| Formula | Symmetry | System | Theory | Remark | Effective mass of electrons [m_0] | observed |
|---|---|---|---|---|---|---|
| tetragonal GeSi7 | No. 115 | - | PBEsol | doubtful | 0.36 | - |
| β-silver gallate | - | - | LDA | doubtful: the gap is so narrow that the bands may be inverted | 0.22 | - |
| SrTlO6I | P312 | - | PBEsol | - | 0.42 | - |
| orthorhombic Cd3MgS2Te2 | No. 25 | (100) biaxial strain, ε = +0.8% | BLYP+D3 | - | 0.11 | - |
| trigonal SrMnWO6 | No. 149 | - | r2SCAN+rVV10 | - | 2.79 | - |
| y-YPS | - | (001) biaxial strain, ε = -2% | PBEsol | - | 0.48 | - |
| orthorhombic B5P2AsSb2 | No. 44 | - | HLE17 | - | 0.40 | - |
| 24R-carborundum | - | - | LAK | - | 0.48 | SiC (phase not stated): electron mass = 0.6 m_e (mean value) |
| trigonal Mg3Hg2Zn3S8 | No. 156 | - | PBEsol | - | 0.16 | - |
| trigonal Mg3STe2 | No. 156 | - | PBEsol | - | 0.24 | - |
| tetragonal Ca2SnSiP4 | No. 82 | in the Cd2SnSiP4 lattice | HSE06 | - | 0.67 | - |
| orthorhombic Y5N3O3 | No. 25 | - | PBEsol | - | 0.47 | - |
| tetragonal MgIn2SiN4 | No. 121 | +2.4% biaxial strain in (001), no Poisson relaxation | HSE06 | - | 0.21 | - |
| N2O | Pnma | at 8 GPa | GLLB-SC | doubtful | 3.02 | - |
| monoclinic In2TiBr2I4 | No. 12 | - | r2SCAN | - | 1.44 | - |
| rhombohedral Sc2PbZrO6 | No. 146 | - | BLYP | - | 1.55 | - |
| tetragonal Rb2TeCl4Br2 | No. 139 | +1.6% [110] uniaxial strain | r2SCAN | - | 0.53 | - |
| triclinic ZnBiAsO5 | No. 2 | - | PBEsol | - | 1.03 | - |
| Ag2SnTiTe4 | Fmm2 | - | r2SCAN | doubtful | 0.78 | - |
| rhombohedral Sc5InGaN7 | No. 160 | - | PBEsol | doubtful: the gap is so narrow that the bands may be inverted | 0.29 | - |
| C11H8BrN3O | P-1 | at 1 GPa | rev-vdW-DF2 | doubtful | 2.84 | - |
| rhombohedral aluminium monoxycarbide | No. 166 | - | r2SCAN | - | 0.31 | - |
| tetragonal PbCdS2 | No. 122 | in the PbZnS2 lattice | HSE06 | - | 0.47 | - |
| rhombohedral C3H12TlN | No. 160 | external pressure of 3 GPa | LDA | doubtful | 2.59 | - |